Within GGA-PBE, zinc-blende ZnSe ((001) plane strained biaxially by -1.5%) is found to have a lowest optical phonon frequency at Γ (imaginary shown as negative) of 198.8 cm^-1.
Within PET-OMat-S (machine-learned potential), Ru2VN3 in #174 is found to have a lowest optical phonon frequency at Γ (imaginary shown as negative) of -135.5 cm^-1.
Within r²SCAN, rhombohedral BiFeO3 in #161 (under an applied pressure of 7.5 GPa) is found to have a lowest optical phonon frequency at Γ (imaginary shown as negative) of 94.20 cm^-1.
BaCoOSe in #63 was studied in SevenNet-l3i5 (machine-learned potential), where its lowest optical phonon frequency at Γ (imaginary shown as negative) equals 48.02 cm^-1.
Within PET-OMat-S (machine-learned potential), Mn3Ni3Cd2C2 in #99 is found to have a lowest optical phonon frequency at Γ (imaginary shown as negative) of 97.52 cm^-1.
ScVMo2 in #10 ((010) plane strained biaxially by -1.5%) was studied in PET-MAD-S 1.6 (machine-learned potential), where its lowest optical phonon frequency at Γ (imaginary shown as negative) equals 152.3 cm^-1.
Within GGA-PBE, AlB3N4 in #160 (under an applied pressure of 4.5 GPa) is found to have a lowest optical phonon frequency at Γ (imaginary shown as negative) of 199.9 cm^-1 and a direction-averaged optical dielectric constant of 4.811.
CdCaF4 in Cmmm was studied in PBE+U, where its lowest optical phonon frequency at Γ (imaginary shown as negative) equals 51.28 cm^-1.
Within GGA-PBE, Cu2InGaO4 in #164 is found to have a lowest optical phonon frequency at Γ (imaginary shown as negative) of 47.39 cm^-1.
InGa4AlN6 in #156 was studied in MACE-MPA-0 (machine-learned potential), where its lowest optical phonon frequency at Γ (imaginary shown as negative) equals 64.10 cm^-1.
Sn2CGe in #115 (under an applied pressure of 6 GPa) was studied in GGA-PBEsol, where its lowest optical phonon frequency at Γ (imaginary shown as negative) equals 58.34 cm^-1.
wurtzite ZnO in #186 was studied in PET-OMat-S (machine-learned potential), where its lowest optical phonon frequency at Γ (imaginary shown as negative) equals 96.80 cm^-1.
Within GGA-PBE, zinc-blende AlAs in #216 ((001) plane strained biaxially by -0.75%) is found to have a lowest optical phonon frequency at Γ (imaginary shown as negative) of 348.7 cm^-1 and a direction-averaged optical dielectric constant of 9.511. When unstrained AlAs (sphalerite, F-43m) is measured, the electronic permittivity is 8.16 (extrapolated to high frequency).
Within LDA, L12 LaSn3 in #221 (+2.25% strain along the [001] axis, no transverse cell relaxation) is found to have a lowest optical phonon frequency at Γ (imaginary shown as negative) of 42.78 cm^-1.
Within GGA-PBE, rutile ZnF2 in #136 (shear strain of +2.25% between the [001] and [100] directions) is found to have a lowest optical phonon frequency at Γ (imaginary shown as negative) of 71.13 cm^-1, a direction-averaged optical dielectric constant of 2.567 and a long-wavelength index of refraction (isotropic average) of 1.602. When unstrained ZnF2 (rutile, P42/mnm) is measured, the refractive index is 1.497 (single crystal).
Within r²SCAN, FeSi-type RuSi is found to have a lowest optical phonon frequency at Γ (imaginary shown as negative) of 165.8 cm^-1.